First-principles data

* TiSi (Pnma), I interstitial, energetically most favorable site, I supplied by HI precursor, H2 given off: r2SCAN+rVV10 on rescaled r2SCAN geometries (remark: not checked against measurements; the lowest interstitial has a host atom off its site, which may take a high barrier to reach; in the undisturbed crystal it would dissolve less, bind to vacancies much more strongly and perhaps move faster; the small cell strains the interstitial, raising its energy) dissolution energy neglecting zero-point vibrations 8.13 eV, ΔE_sol (with r2SCAN ZPE correction) 8.15 eV
* excess Ru atom in non-crystalline TiSi2O6, charge 0 e, most stable site in each amorphous cell, cell-averaged: PBEsol on r2SCAN geometries (remark: not checked against measurements; a learned potential made the glass; this method may prefer other sites) dissolution energy relative to bulk Ru 3.81 eV, insertion energy relative to an isolated Ru atom -3.96 eV
* additional Pt atom in organosilicate glass (SiCOH) with a 25% fraction of CH2 bridging groups, in charge state +2, EF = (E_VBM + E_CBM)/2, averaged over the most favourable site per cell: PBEsol on r2SCAN geometries (remark: not checked against measurements; the glass is a bond-switching model) dissolution energy relative to bulk Pt 6.68 eV, insertion energy relative to an isolated Pt atom 0.27 eV
* RhSi (Pnma), Ir replacing Si: PBEsol on r2SCAN geometries (remark: not checked against measurements; may not be converged with the cell's size) heat of solution of iridium (references: bulk Ir and bulk Si) 3.91 eV
* MoP (P-6m2), one C atom captured by the P monovacancy, 6-fold Mo-coordinated C, relative to the defect-free host, chemical potentials of diamond and pure P: PBEsol on rescaled r2SCAN geometries (remark: not checked against measurements) dissolution energy neglecting zero-point vibrations 2.36 eV
* NbAl3 (I4/mmm), La replacing Nb: PBEsol on r2SCAN geometries (remark: not checked against measurements) heat of solution of lanthanum (references: bulk La and bulk Nb) 2.69 eV
* WN (Pm-3m), interstitial Pt: r2SCAN meta-GGA (remark: not checked against measurements; it pushes an atom of W off its site) dissolution energy of Pt, referenced to bulk Pt 4.07 eV
* TiSi2 (Cmcm), I interstitial, most stable configuration, I on the site of a displaced Si atom, 6 Ti and 9 Si neighboring I, host Si left off lattice positions, I from HI with H2 evolution: r2SCAN+rVV10 on rescaled r2SCAN geometries (remark: not checked against measurements; the lowest interstitial has a host atom off its site, which may take a high barrier to reach; the small cell strains the interstitial, raising its energy) dissolution energy neglecting zero-point vibrations 8.63 eV, ΔE_sol (with r2SCAN ZPE correction) 8.64 eV